First-principles data

Task: estimate the GGA-PBEsol result for L21 MnPd2In (+2% biaxial strain in the (001) plane).
Answer: orbital moment of the most magnetic element 0.010 μB, energy relative to the unstrained cell 1.762 meV/atom and mean in-plane stress, positive in tension 1.068 GPa

Task: estimate the GGA-PBEsol result for TiNiCo2 in P4/mmm, No. 123 (at 2.5 GPa).
Answer: orbital moment of the most magnetic element 0.046 μB

Q: What does DFT-LDA give for VFeCoNi in Pmmm, No. 47?
A: The orbital moment of the most magnetic element is 0.045 μB.

Task: estimate the GGA-PBEsol result for inverse Heusler Fe2CoSi in F-43m, No. 216 (+1% biaxial strain in the (001) plane).
Answer: orbital moment of the most magnetic element 0.031 μB, energy relative to the unstrained cell 1.681 meV/atom and mean in-plane stress, positive in tension 2.578 GPa

Q: What does r²SCAN give for Rh5Co in P-3m1, No. 164 (+0.5% biaxial strain in the (0001) plane) (remark: doubtful)?
A: The orbital moment of the most magnetic element is 0.106 μB, the energy relative to the unstrained cell is 1.187 meV/atom and the mean in-plane stress, positive in tension is 2.764 GPa.

Task: estimate the BEEF-vdW result for CoNi2Pd in P4/mmm, No. 123 (+2% biaxial strain in the (001) plane).
Answer: orbital moment of the most magnetic element 0.091 μB, energy relative to the unstrained cell 5.075 meV/atom and mean in-plane stress, positive in tension 3.194 GPa

Q: What does GGA-PBEsol give for L10 FeNi in P4/mmm, No. 123?
A: The orbital moment of the most magnetic element is 0.052 μB.

Task: estimate the DFT-LDA result for MnFe2Si in Fm-3m, No. 225 (-1% biaxial strain in the (001) plane).
Answer: orbital moment of the most magnetic element 0.015 μB, energy relative to the unstrained cell 0.384 meV/atom and mean in-plane stress, positive in tension -1.097 GPa

Task: estimate the GGA-PBEsol result for CaMn2Sb2 in P-3m1 (remark: not the ground state).
Answer: orbital moment of the most magnetic element 0.039 μB

Q: What does DFT-LDA give for MnFeCoNi in I-4m2, No. 119 (at 6 GPa)?
A: The orbital moment of the most magnetic element is 0.038 μB.

Q: What does r²SCAN give for RbCo2Se2 in I4/mmm, No. 139 (on the lattice of CsCo2Se2) (remark: doubtful)?
A: The orbital moment of the most magnetic element is 0.100 μB.

Q: What does GGA-PBEsol give for Mn2AgAl3 in P4/mmm, No. 123?
A: The orbital moment of the most magnetic element is 0.029 μB, the Poisson's ratio (Hill average) is 0.303, the longitudinal speed of sound in a polycrystal is 5.868 km/s, the transverse speed of sound in a polycrystal is 3.117 km/s and the elastic Debye temperature is 433.2 K.

Task: estimate the GGA-PBEsol result for FeB in Cmcm, No. 63 (+1.5% uniaxial strain along [010]).
Answer: orbital moment of the most magnetic element 0.027 μB, energy relative to the unstrained cell 1.889 meV/atom and uniaxial stress, positive in tension 4.971 GPa

Task: estimate the GGA-PBEsol result for VMnFeGa in F-43m, No. 216 (+3.6% uniaxial strain along [111]).
Answer: orbital moment of the most magnetic element 0.026 μB, energy relative to the unstrained cell 14.63 meV/atom and uniaxial stress, positive in tension 10.95 GPa

Task: estimate the r²SCAN result for Ti2MnFe in Pm-3m (remark: doubtful).
Answer: orbital moment of the most magnetic element 0.015 μB, energy relative to the Fm-3m order -11.46 meV/atom, Poisson's ratio (Hill average) 0.115, longitudinal speed of sound in a polycrystal 5.363 km/s, transverse speed of sound in a polycrystal 3.537 km/s and elastic Debye temperature 489.4 K

Task: estimate the GGA-PBEsol result for CoNi2 in P-3m1, No. 164.
Answer: orbital moment of the most magnetic element 0.070 μB

Task: estimate the GGA-PBEsol result for CrRuFe2 in P4/mmm, No. 123 (remark: doubtful).
Answer: orbital moment of the most magnetic element 0.038 μB

Q: What does rVV10 give for MnCoAl2 in P4/mmm, No. 123?
A: The orbital moment of the most magnetic element is 0.022 μB.

Task: estimate the GGA-PBEsol result for MnRhNiAl in Pmmm, No. 47.
Answer: orbital moment of the most magnetic element 0.016 μB, shear modulus (Hill average) 74.24 GPa, Young's modulus (Hill average) 197.2 GPa, Poisson's ratio (Hill average) 0.328, longitudinal speed of sound in a polycrystal 6.015 km/s and transverse speed of sound in a polycrystal 3.043 km/s

Q: What does WC give for FeRh2In in P4/mmm, No. 123?
A: The orbital moment of the most magnetic element is 0.063 μB.

Task: estimate the r²SCAN result for TiMnCoPt in Pmmm, No. 47 (remark: doubtful: it relaxed to a cell whose proportions differ from the given one's by over 8%).
Answer: orbital moment of the most magnetic element 0.017 μB, Poisson's ratio (Hill average) 0.319, longitudinal speed of sound in a polycrystal 4.838 km/s, transverse speed of sound in a polycrystal 2.494 km/s and elastic Debye temperature 345.8 K

Task: estimate the DFT-LDA result for LaCoSn in P4/nmm.
Answer: orbital moment of the most magnetic element 0.051 μB and Poisson's ratio (Hill average) 0.374

Task: estimate the GGA-PBEsol result for CaCrRh2 in P4/mmm, No. 123 (at 6 GPa).
Answer: orbital moment of the most magnetic element 0.026 μB

Task: estimate the WC result for MnPdGa2 in P4/mmm (remark: not the ground state).
Answer: orbital moment of the most magnetic element 0.033 μB

Task: estimate the GGA-PBEsol result for MnNi3Al2 in P4/mmm, No. 123.
Answer: orbital moment of the most magnetic element 0.012 μB and Poisson's ratio (Hill average) 0.340

Q: What does GGA-PBEsol give for TiCrIrZn in F-43m, No. 216 (-2% uniaxial strain along [001])?
A: The orbital moment of the most magnetic element is 0.041 μB, the energy relative to the unstrained cell is 2.797 meV/atom and the uniaxial stress, positive in tension is -3.261 GPa.

Q: What does GGA-PBEsol give for inverse Heusler Mn2CoGe in F-43m (-2.25% biaxial strain in the (001) plane, other dimensions held)?
A: The orbital moment of the most magnetic element is 0.016 μB, the energy relative to the unstrained cell is 18.13 meV/atom and the mean in-plane stress, positive in tension is -11.86 GPa.

Task: estimate the GGA-PBEsol result for VMnIrNi in Pmmm, No. 47 (remark: doubtful).
Answer: orbital moment of the most magnetic element 0.011 μB, shear modulus (Hill average) 148.2 GPa, Young's modulus (Hill average) 369.2 GPa, Poisson's ratio (Hill average) 0.245, longitudinal speed of sound in a polycrystal 5.968 km/s and transverse speed of sound in a polycrystal 3.466 km/s

Task: estimate the GGA-PBEsol result for CrCo2Ge in Fm-3m (-3% biaxial strain in the (110) plane).
Answer: orbital moment of the most magnetic element -0.007 μB and mean in-plane stress, positive in tension -15.36 GPa

Q: What does r²SCAN give for D03 Fe3Al (remark: doubtful)?
A: The orbital moment of the most magnetic element is 0.061 μB.

Q: What does DFT-LDA give for Fe2Co2Ga in R-3m, No. 166?
A: The orbital moment of the most magnetic element is 0.051 μB, the Poisson's ratio (Hill average) is 0.317, the longitudinal speed of sound in a polycrystal is 6.220 km/s, the transverse speed of sound in a polycrystal is 3.217 km/s and the elastic Debye temperature is 485.5 K.

Q: What does DFT-LDA give for CoAg in R-3m (at 8 GPa)?
A: The orbital moment of the most magnetic element is 0.084 μB.